Computed values

Calculations on InNa4Br5 (No. 87) with HSE06 yield a calculated lowest direct bandgap of 3.382 eV and a reciprocal of the direction-averaged inverse hole effective mass of 0.525 m₀.
Calculations on the (10-10) surface of LiTl2TiCl6 (R-3) (8.0 Å film) with HSE06 yield an electron affinity (EA) of 3.93 eV.
Calculations on a neutral gallium-on-indium antisite (Ga_In) (site 2 of 2) in ordered In0.4Ga0.6N (No. 8) (supercell size: 30 atoms, reference: pure elements) with WC (remark: doubtful: it includes the strain energy of another functional's geometry) yield a formation energy E_f of -1.60 eV.
Calculations on PdFeP(100) (No. 129) (5.4 Å thick film) with r2SCAN yield a surface formation energy of 1.32 J/m2.
Calculations on magnesium incorporated on the calcium sublattice (Mg_Ca) in Al3PtCa2 (No. 166) (6.25% Mg-doped) with r2SCAN yield a density of electronic states g(E) within roughly 0.4 eV on either side of the Fermi level of 0.408 states/eV per atom.
Calculations on a neutral vacant germanium site (Va_Ge) (4-fold site) in Rh4HfLa2Ge3 (No. 115) (supercell size: 30 atoms, reference: pure elements) with r2SCAN+SOC (remark: doubtful: it includes the strain energy of another functional's geometry) yield a formation energy E_f of 3.02 eV.
Calculations on the (001) surface of pyrite-type GeN2 (Pa-3) (4.7 Å film) with PBEsol yield a surface formation energy of 1.76 J/m2.
Calculations on VO2(100) (No. 87) (15.0 Å thick film) with r2SCAN yield a ⟨dNN⟩ of 1.840 angstrom, a slab thickness d between the centres of the outermost atoms of 14.39 angstrom and a closest atom–atom distance of 1.739 angstrom.